Computed values

Q: What does r2SCAN ΔSCF on r2SCAN+rVV10 geometries give for an O atom (bonded to O of the surface; accepting 2 H bonds from O) of adsorbed atomic O on MgO with a hydroxylated (111) face carrying bridging OH at an areal density of 13.1 nm⁻² (adsorbate coverage of 1.09 per nm²) (remark: at best metastable, as a reacted form is lower; less sure, as electrons probably drifted into a level that the hole pulls down)?
A: The core-level O 1s binding energy (from the vacuum level of the adsorbate-free surface, calibrated to one measured line) is 533.79 eV, the core-level O 1s binding-energy shift (relative to the substrate's own line) is 1.56 eV and the final-state (screening) part of the O 1s shift (relative to the substrate's own line) is 0.02 eV.

Q: What does HSE06 ΔSCF on r2SCAN+rVV10 geometries give for an O atom (in Cl2HOZr; bonded to H and Zr; donating an H bond to O) of the adsorbed product of the step O-ZrCl3* + H2O → O-ZrCl2(OH)* + HCl (earlier: ZrCl4 binds at O-H and loses Cl as HCl) on OH-terminated α-cristobalite SiO2(101) bearing 4.9 single Si–OH groups per square nanometer (adsorbate coverage of 0.61 per nm²) (remark: its lab check passed, but had no case like this; the product may have lower forms)?
A: The core-level O 1s binding energy (from the vacuum level of the adsorbate-free surface, calibrated to one measured line) is 536.92 eV and the core-level O 1s binding-energy shift (relative to the substrate's own line) is -1.04 eV.

Task: estimate the HSE06 ΔSCF on r2SCAN+rVV10 geometries result for bixbyite Y2O3 exposing an adsorbate-free (111) plane (remark: its lab check passed, but had no case like this).
Answer: core-level O 1s binding energy (interior line, about 4 Å deep, from the vacuum level, calibrated to one measured line) 533.75 eV

Q: What does PBEsol ΔSCF on r2SCAN+rVV10 geometries give for a surface O atom (bonded to 2 Al, and to Si of the adsorbate; 0.1 Å above the adsorbate-free surface's top heavy atom; one of 3 alike) beside reacted SiBr4 (split into Br3Si (on Al and O) and Br (on Al)) on clean α-Al2O3(0001) (adsorbate coverage of 0.73 per nm²) (remark: its lab check passed, but had no case like this; other products may be lower)?
A: The core-level O 1s binding energy (from the vacuum level of the adsorbate-free surface, calibrated to one measured line) is 536.89 eV and the core-level O 1s binding-energy shift (relative to the substrate's own line) is 1.43 eV.

Task: estimate the PBEsol ΔSCF on r2SCAN geometries result for an O atom (bonded to 3 Hf at 2.07 to 2.21 Å; 4.2 Å into the amorphous HfO2 from the electrode's outer plane) in a stack of amorphous HfO2 between TaN(001) electrodes (remark: atoms' shifts narrowly missed their lab check; one small model of the interface; the oxide's binding energies are probably too high).
Answer: core-level O 1s binding energy (from the Fermi level, calibrated to one measured line) 531.53 eV

Task: estimate the RPBE ΔSCF on r2SCAN+rVV10 geometries result for an O atom (in OH; bonded to H, and to 3 Ru of the surface) of the adsorbed product of the step H2O → OH* + H* (H2O dissociates at a bond to H) on pristine ruthenium (0001) substrate (adsorbate coverage of 0.99 per nm²) (remark: the product may have lower forms).
Answer: core-level O 1s binding energy (from the Fermi level, calibrated to one measured line) 531.46 eV

Task: estimate the r2SCAN ΔSCF on r2SCAN+rVV10 geometries result for a surface O atom (bonded to 2 Ti, and to Mo of the adsorbate; 0.1 Å above the adsorbate-free surface's top heavy atom) beside the adsorbed product of the step MoO2Cl* → MoO2* + Cl* (earlier: MoO2Cl2 dissociates at its bond to Cl) on clean anatase-TiO2(101) slab (adsorbate coverage of 0.86 per nm²) (remark: its lab check passed, but had no case like this; the product may have lower forms).
Answer: core-level O 1s binding energy (from the vacuum level of the adsorbate-free surface, calibrated to one measured line) 536.29 eV, core-level O 1s binding-energy shift (relative to the substrate's own line) 0.71 eV, initial-state part of the O 1s shift (relative to the substrate's own line) 0.45 eV and final-state (screening) part of the O 1s shift (relative to the substrate's own line) 0.26 eV

Task: estimate the RPBE ΔSCF on r2SCAN+rVV10 geometries result for a surface O atom (bonded to Ir, and to C of the adsorbate; 0.8 Å above the adsorbate-free surface's top heavy atom) beside reacted CH2 (split into CH (on Ir and O) and H (on Ir)) on (111) surface of iridium with 25% of its fcc hollows occupied by oxygen in a 2×2 superstructure (adsorbate coverage of 0.98 per nm²) (remark: other products may be lower).
Answer: core-level O 1s binding energy (from the Fermi level, calibrated to one measured line) 530.97 eV

Q: What does r2SCAN ΔSCF give for an O atom (bonded to 1 Ti at 1.82 Å and 1 Hf at 1.95 Å with an angle of 119°; 1.9 Å into the monoclinic HfO2(010) from the electrode's outer plane) in a stack of monoclinic HfO2(010) slab contacted on both sides by TiN(001), with a surplus of 3.7 O atoms nm⁻² (remark: atoms' shifts narrowly missed their lab check; one small model of the interface; the oxide's binding energies are probably too high)?
A: The core-level O 1s binding energy (from the Fermi level, calibrated to one measured line) is 529.97 eV.

Task: estimate the HSE06 ΔSCF on r2SCAN+rVV10 geometries result for an O atom (bonded to C, and to Hf of the surface) of intact adsorbed tBuCOOH on amorphous HfO2 with a surface OH density of 6.7 nm⁻² (adsorbate coverage of 0.84 per nm²) (remark: its lab check passed, but had no case like this; one small patch, and a learned potential made the glass; at best metastable, as a reacted form is lower).
Answer: core-level O 1s binding energy (from the vacuum level of the adsorbate-free surface, calibrated to one measured line) 537.09 eV and core-level O 1s binding-energy shift (relative to the substrate's own line) 2.74 eV

Task: estimate the HSE06 ΔSCF on r2SCAN+rVV10 geometries result for a surface O atom (bonded to 4 Zn; 1.7 Å below the adsorbate-free surface's top heavy atom) beside reacted HCOOH (split into CHO2 (on Zn) and H (on O)) on fluorinated wurtzite ZnO(10-10), with 11.9 F per nm² (adsorbate coverage of 0.75 per nm²) (remark: its lab check passed, but had no case like this; the surface is metastable, as it has a lower form; other products may be lower).
Answer: core-level O 1s binding energy (from the vacuum level of the adsorbate-free surface, calibrated to one measured line) 537.28 eV and core-level O 1s binding-energy shift (relative to the substrate's own line) 0.03 eV

Q: What does HSE06 ΔSCF on r2SCAN+rVV10 geometries give for a surface O atom (bonded to H and 2 Zn; accepting an H bond from O; 1.8 Å below the surface's top heavy atom; one of 2 alike) of amorphous InGaZnO4 with a surface OH density of 6.9 nm⁻² (remark: its lab check passed, but had no case like this; one small patch, and a learned potential made the glass; the surface is metastable, as it has a lower form)?
A: The core-level O 1s binding energy (from the vacuum level, calibrated to one measured line) is 536.42 eV and the core-level O 1s binding-energy shift (relative to the substrate's own line) is 1.89 eV.

Q: What does RPBE ΔSCF on r2SCAN+rVV10 geometries give for an O atom (bonded to 2 Si and Ti of the surface) of reacted NO (split into N (on Si and Ti) and O (on Si and Ti)) on bare (001) surface of C54-TiSi2 (adsorbate coverage of 0.64 per nm²) (remark: its lab check passed, but had no case like this; the thin slab distorts; the surface is metastable, as it has a lower form; other products may be lower)?
A: The core-level O 1s binding energy (from the Fermi level, calibrated to one measured line) is 531.40 eV.

Q: What does PBEsol ΔSCF on r2SCAN+rVV10 geometries give for an O atom (bonded to C) of intact adsorbed tricarbonyl(2,3-dimethylbutadiene)ruthenium on (110) surface of molybdenum with a 2×1 superstructure of oxygen in threefold hollows at half-monolayer coverage (adsorbate coverage of 0.89 per nm²) (remark: its lab check passed, but had no case like this; at best metastable, as a reacted form is lower)?
A: The core-level O 1s binding energy (from the Fermi level, calibrated to one measured line) is 532.81 eV.

Task: estimate the PBEsol ΔSCF on r2SCAN+rVV10 geometries result for an O atom (in CO; bonded to C) of reacted Cr(CO)6 (split into C5CrO5 (on Al and Ni) and CO (on Ni)) on bare NiAl(110) (coverage 1.08 per nm²) (remark: its lab check passed, but had no case like this; other products may be lower).
Answer: core-level O 1s binding energy (from the Fermi level, calibrated to one measured line) 532.37 eV

Task: estimate the HSE06 ΔSCF on r2SCAN+rVV10 geometries result for an O atom (bonded to C; accepting an H bond from N) of gaseous 4-methylamino-3-penten-2-one (Hacnac) (isolated molecular species).
Answer: core-level O 1s binding energy (from the vacuum level, calibrated to one measured line) 536.02 eV and core-level O 1s binding-energy shift (relative to O bonded to 2 H in gaseous H2O) -3.88 eV